Simulation summary

We ran PBEsol on a neutral W-on-Ta antisite defect (WTa) in orthorhombic TaWMoP3 (Amm2) (30-atom cell) and found that its average outward breathing displacement of the defect's nearest neighbours is -0.023 Å and its largest host-atom relaxation distance is 0.026 Å.
When bcc K is calculated with optB88-vdW, the DOS near EF (about ±0.4 eV) is 0.676 states/eV per atom, the orientationally averaged unscreened plasma frequency is 4.635 eV and the orientationally averaged ρλ figure of merit is 19.93 10⁻¹⁶ Ω m². Experimentally, K (Im-3m) has a plasma energy of 3.94 eV (from optical plasma edge, core polarisation neglected).